compound & symmetry & functional & energy of formation [eV/atom] \\
\hline
L12 LaPd3 & Pm-3m & vdW-DF2 & -0.88 \\
Rb₂In₂(Te₄O₁₀)(TeO₃)₂ & P1̄ & r2SCAN0 & -1.35 \\